Computed values

With r²SCAN+rVV10, we obtain for amorphous Hf0.58Sr0.42O1.58 (remark: a learned potential made the glass; this method failed its lab check; its conductivities tend to be low) an Allen–Feldman thermal conductivity κAF at T = 100 K of 0.373 W/m-K, an Allen–Feldman thermal conductivity κAF at T = 150 K of 0.487 W/m-K, an Allen–Feldman thermal conductivity κAF at T = 200 K of 0.569 W/m-K, an Allen–Feldman thermal conductivity κAF at T = 250 K of 0.625 W/m-K, an Allen–Feldman thermal conductivity κAF at T = 400 K of 0.713 W/m-K and an Allen–Feldman thermal conductivity κAF at T = 500 K of 0.739 W/m-K. Calculations on amorphous hafnium oxynitride (N/(N+O) = 0.39) with r²SCAN+rVV10 (remark: a learned potential made the glass; this method failed its lab check; its conductivities tend to be low) yield an Allen–Feldman thermal conductivity κAF at T = 600 K of 0.984 W/m-K. Calculations on amorphous Te0.64Si0.21Sb0.15 with r²SCAN+rVV10 (remark: a learned potential made the glass; this method failed its lab check; its conductivities tend to be low) yield an Allen–Feldman thermal conductivity κAF at T = 600 K of 0.120 W/m-K. Calculations on amorphous silicon lanthanum oxynitride (La/(Si+La) = 0.11, N/(N+O) = 0.65) with r²SCAN+rVV10 (remark: a learned potential made the glass; this method failed its lab check; its conductivities tend to be low) yield an Allen–Feldman thermal conductivity κAF at T = 100 K of 0.380 W/m-K, an Allen–Feldman thermal conductivity κAF at T = 150 K of 0.603 W/m-K, an Allen–Feldman thermal conductivity κAF at T = 200 K of 0.774 W/m-K, an Allen–Feldman thermal conductivity κAF at T = 250 K of 0.902 W/m-K, an Allen–Feldman thermal conductivity κAF at T = 400 K of 1.13 W/m-K and an Allen–Feldman thermal conductivity κAF at T = 500 K of 1.21 W/m-K. With r²SCAN+rVV10, we obtain for amorphous C-Si (31 at.% Si, balance C, mass density 2.896 g cm⁻³) (remark: a learned potential made the glass; this method failed its lab check; its conductivities tend to be low) an Allen–Feldman thermal conductivity κAF at T = 100 K of 0.461 W/m-K, an Allen–Feldman thermal conductivity κAF at T = 150 K of 0.760 W/m-K, an Allen–Feldman thermal conductivity κAF at T = 200 K of 0.985 W/m-K, an Allen–Feldman thermal conductivity κAF at T = 250 K of 1.15 W/m-K, an Allen–Feldman thermal conductivity κAF at T = 400 K of 1.41 W/m-K and an Allen–Feldman thermal conductivity κAF at T = 500 K of 1.49 W/m-K. Calculations on amorphous Se0.73As0.27 with r²SCAN+rVV10 (remark: a learned potential made the glass; this method failed its lab check; its conductivities tend to be low) yield an Allen–Feldman thermal conductivity κAF at T = 600 K of 0.145 W/m-K. With r²SCAN+rVV10, we obtain for amorphous Ta74Ti26 oxide (remark: a learned potential made the glass; this method failed its lab check; its conductivities tend to be low) an Allen–Feldman thermal conductivity κAF at T = 600 K of 0.901 W/m-K. Calculations on amorphous Y0.55Hf0.2Zr0.2Si0.05O1.72 with r²SCAN+rVV10 (remark: a learned potential made the glass; this method failed its lab check; its conductivities tend to be low) yield an Allen–Feldman thermal conductivity κAF at T = 600 K of 1.01 W/m-K.